Ca on La's site next to a vacancy of O in rhombohedral LaAlO3 (R-3c) was studied in hybrid DFT (HSE06) (remark: a level of Ca_La–v_O may be missing), where its binding energy (positive if they attract) (Fermi level at the valence band's top) equals 0.07 eV, its binding energy (positive if they attract) (Fermi level at mid-gap) equals 0.43 eV and its binding energy (positive if they attract) (Fermi level at the conduction band's bottom) equals -0.07 eV.
MnPd5Sn (P4/mmm) was studied in r2SCAN + SOC, where its magnetic anisotropy constant equals -0.063 MJ/m³ and its magnetic anisotropy energy equals -0.046 meV per magnetic atom.